pristine TiN(100), reaction Y(MeCp)3 → Y(MeCp)2* + MeCp* (Y(MeCp)3 = tris(methylcyclopentadienyl)yttrium) at a full inhibitor layer of aniline (bound by aniline → C6H6N* + ½ H2; 4.5 per nm²), less one molecule per cell,, supercell area 1.78 nm², p_gas = 10 Pa by transition-state theory on rev-vdW-DF2//r2SCAN+rVV10 (remark: not checked against measurements; a surface atom is drawn up, over an unknown barrier; from a constrained structure, not a true saddle; the final products' energy is unknown; with estimated vibrations) => log10 of net reaction events per site per second at 150 °C, disregarding competing reactions -81.5, log10 of net reaction events per site per second at 250 °C, disregarding competing reactions -66.4, log10 of net reaction events per site per second at 350 °C, disregarding competing reactions -56.1
amorphous HfO2 surface with 6.7 F atoms per nm², reaction [C4H9S]* + MoCl5 → Cl* + [C4H9S]MoCl4 at a full inhibitor layer of butanethiol (bound by BuSH + F* → C4H9S* + HF; 4.2 per nm²), less one molecule per cell,, supercell area 1.19 nm², p_gas = 10 Pa by transition-state theory on HSE06-D3(BJ)//r2SCAN+rVV10 (remark: not checked against measurements; from a constrained structure, not a true saddle; one patch of a glass that a learned potential made; the slab has a lower form; the top may be a constrained point on the way into the layer; with estimated vibrations) => log10 of net reaction events per site per second at 250 °C, disregarding competing reactions 3.2, log10 of net reaction events per site per second at 400 °C, disregarding competing reactions 2.1, log10 of net reaction events per site per second at 550 °C, disregarding competing reactions 1.5
Ru(0001) (clean surface), reaction Hf(NMe2)4 → C8H23HfN4* + H* (by C-H scission; Hf(NMe2)4 = tetrakis(dimethylamido)hafnium) at a full inhibitor layer of pentanenitrile (bound by BuCN → C5H8N* + ½ H2; 2.5 per nm²), supercell area 1.57 nm², p_gas = 10 Pa by transition-state theory on rev-vdW-DF2//r2SCAN+rVV10 (remark: not checked against measurements; assumes that the H is carried off; with estimated vibrations) => log10 of net reaction events per site per second at 150 °C, disregarding competing reactions -4.3, log10 of net reaction events per site per second at 250 °C, disregarding competing reactions -4.8, log10 of net reaction events per site per second at 350 °C, disregarding competing reactions -5.1
α-cristobalite SiO2(101) with 4.9 Q³ silanols per nm², reaction O-H* + MoCl5 → O-MoCl4* + HCl at a full inhibitor layer of (dimethylamino)trimethylsilane (bound by SiMe3(NMe2) + H* → SiC3H9* + C2H7N; 2.5 per nm²), supercell area 1.63 nm², p_gas = 10 Pa by transition-state theory on r2SCAN+rVV10 (remark: not checked against measurements; with estimated vibrations) => log10 of net reaction events per site per second at 250 °C, disregarding competing reactions -14.4, log10 of net reaction events per site per second at 400 °C, disregarding competing reactions -11.6, log10 of net reaction events per site per second at 550 °C, disregarding competing reactions -9.9
W(110) (clean surface), reaction Hf(NMe2)4 → C8H23HfN4* + H* (by C-H scission; Hf(NMe2)4 = tetrakis(dimethylamido)hafnium) at a full inhibitor layer of acetone (bound by acetone → C3H5O* + ½ H2; 4.7 per nm²), supercell area 1.48 nm², p_gas = 10 Pa by transition-state theory on rev-vdW-DF2//r2SCAN+rVV10 (remark: not checked against measurements; a product has no bond to the surface, and might desorb; an unconfirmed saddle; assumes that the H is carried off; with estimated vibrations) => log10 of net reaction events per site per second at 150 °C, disregarding competing reactions -20.7, log10 of net reaction events per site per second at 250 °C, disregarding competing reactions -18.0, log10 of net reaction events per site per second at 350 °C, disregarding competing reactions -16.2
Cu(111) (clean surface), reaction Hf(MeCp)2Me2 → C14H19Hf* + H* (by C-H scission; Hf(MeCp)2Me2 = dimethylbis(methylcyclopentadienyl)hafnium) at a full inhibitor layer of butanethiol (bound by BuSH → C4H9S* + ½ H2; 6.1 per nm²), supercell area 1.48 nm², p_gas = 10 Pa by transition-state theory on optB88-vdW//r2SCAN+rVV10 (remark: not checked against measurements; a surface atom is drawn up, over an unknown barrier; from a constrained structure, not a true saddle; the final products' energy is unknown; with estimated vibrations) => log10 of net reaction events per site per second at 150 °C, disregarding competing reactions -36.3, log10 of net reaction events per site per second at 250 °C, disregarding competing reactions -29.5, log10 of net reaction events per site per second at 350 °C, disregarding competing reactions -24.8